Calculations on Rh<sub>3</sub>NiLa<sub>2</sub>Sb<sub>4</sub> (No. 115) with r²SCAN yield a number of electrons in occupied 4d states per Rh atom of 8.5, a mean energy of the filled rhodium 4d states measured from the Fermi level of -2.67 eV, a number of electrons in occupied 5s states per Sb atom of 1.5, a mean energy of the filled antimony 5s states measured from the Fermi level of -10.13 eV, a number of electrons in occupied 5p states per Sb atom of 3.3 and a mean energy of the filled antimony 5p states measured from the Fermi level of -3.76 eV.

Calculations on ZnAgKCl<sub>5</sub> (No. 15) with r2SCAN+rVV10 yield a V<sub>zz</sub>(K) of 1.48 ×10²¹ V/m², a quadrupole asymmetry parameter for potassium of 0.66, a K quadrupolar coupling constant C<sub>Q</sub> (absolute value) of 2.16 MHz, a position of the highest-frequency peak in the potassium NQR spectrum of 1.15 MHz, a V<sub>zz</sub>(Ag) of -9.11 ×10²¹ V/m² and a quadrupole asymmetry parameter for silver of 0.82.

Calculations on USCl<sub>3</sub> (No. 74) with r2SCAN+rVV10 yield a V<sub>zz</sub>(S) of -2.95 ×10²¹ V/m², a quadrupole asymmetry parameter for sulfur of 0.34, a S quadrupolar coupling constant C<sub>Q</sub> (absolute value) of 4.94 MHz and a position of the highest-frequency peak in the sulfur NQR spectrum of 2.52 MHz.

Calculations on cubic Ba2TaWO6 (Fm-3m, cubic) with r2SCAN+U yield a first-neighbor distance r(Ta–O) of 1.99 angstrom, a first-neighbor distance r(W–O) of 2.12 angstrom and a first-neighbor distance r(Ba–O) of 2.91 angstrom.